{"compound": "ilmenite LiNbO3", "system": "Se incorporated on the Li sublattice, sublattice concentration 1/8", "method": "AM05", "net spin moment of the cell [μB]": 0.998, "largest spin moment on one atom [μB]": 0.348}
{"compound": "CaZrO3 (calcium zirconium oxide)", "system": "(010) thin film, ~10 Å thick, indexed on the ordered crystal's axes", "method": "DFT (PBEsol)", "ionization energy [eV]": 3.21}
{"compound": "Ti3Pt3GeSi2", "space_group": "Imm2", "system": "neutral Ti vacancy (site 1 of 2), 36-atom cell", "method": "r2SCAN meta-GGA", "mean outward shift of the defect site's first shell of neighbours [Å]": -0.071, "largest shift of a host atom [Å]": 0.149}
{"compound": "Cs2Ni3S4", "space_group": "Fmmm", "system": "neutral S vacancy, 36-atom cell", "method": "RS-DDH", "calculated widest gap near the Fermi level [eV]": 1.949, "calculated gap between filled and empty levels [eV]": 1.949}
{"compound": "cubic Ba4Sr4CuAg3Sb4", "space_group": "P-43m, No. 215", "method": "HSE06 hybrid DFT", "median energy of the optical transitions [eV]": 1.135}
{"compound": "cubic VCo2Ga intermetallic", "space_group": "Fm-3m, No. 225", "system": "(1 1 0) surface, thickness t = 6.0 Å", "method": "r2SCAN meta-GGA", "remark": "doubtful", "magnetic moment [μB per atom]": 0.18}
{"compound": "SiS2", "system": "2D sheet", "method": "HSE06 hybrid DFT", "electron affinity [eV]": 4.73}
{"compound": "NpI3", "space_group": "Cmcm", "method": "r2SCAN+D3(BJ)", "magnetic moment [μB per atom]": 1.00}
{"compound": "tetragonal Ga4P3As", "space_group": "I-42m, No. 121", "system": "Zn incorporated on the Ga sublattice, with 6.25% zinc", "method": "r2SCAN meta-GGA", "lattice constant a [Å]": 5.485, "lattice constant c [Å]": 11.06, "mean distance from the doped site to its 4 nearest neighbours [Å]": 2.374, "change in volume per atom [%]": -0.221}
{"compound": "monoclinic BaMgAg2In2 intermetallic", "space_group": "C2/m, No. 12", "system": "Sr incorporated on the Ba sublattice, sublattice concentration 1/4", "method": "r2SCAN meta-GGA", "density of states within about 0.4 eV of the Fermi level [states/eV per atom]": 0.456}
{"compound": "triclinic Ti3Rh3Pt3CuPd2", "space_group": "P-1, No. 2", "method": "SCAN+rVV10", "remark": "doubtful: it includes the strain energy of another functional's geometry", "formation energy [eV per atom]": -0.85}
{"compound": "orthorhombic Cd2HgTe3 (cadmium mercury telluride)", "space_group": "Cmc21, No. 36", "system": "(1 1 0) surface, thickness t = 13.8 Å", "method": "r2SCAN meta-GGA", "surface energy [J/m²]": 0.17}
{"compound": "trigonal ZrTiNb2N4 (zirconium titanium niobium nitride)", "space_group": "P3m1, No. 156", "system": "neutral Ti-on-Zr antisite, supercell size: 32 atoms", "method": "TM", "density of states within about 0.4 eV of the Fermi level [states/eV per atom]": 0.344}
{"compound": "SrB2C2", "space_group": "I4/mcm", "method": "HSE06 hybrid DFT", "calculated smallest direct gap [eV]": 1.398, "hole mass (harmonic mean over directions) [m_e]": 0.490}
{"compound": "monoclinic In5Al3Sb8 (indium aluminum antimonide)", "space_group": "Cm, No. 8", "system": "neutral In monovacancy (site 1 of 5), 48-atom supercell, referenced to the pure elements", "method": "SevenNet-0+D3(BJ) (machine-learned potential)", "formation energy [eV]": 0.98}
{"compound": "Mg4Pd3", "space_group": "R-3", "system": "neutral Mg vacancy (next to 7 Mg and 7 Pd), 28-atom cell", "method": "DFT-LDA", "remark": "doubtful: a label or description may not fit the structure that was computed", "density of states within about 0.4 eV of the Fermi level [states/eV per atom]": 0.397}